Simulation summary

| Crystal | Theory | Remark | Segregation energy from the same defect in bulk NiAl (negative if bound) [eV] |
|---|---|---|---|
| diffusion of the pair of substitutional Cl and a vacancy on Ni sites along the Σ7 (321)[-111] symmetric tilt grain boundary in CsCl-type NiAl | r²SCAN | not checked against measurements | -1.91 |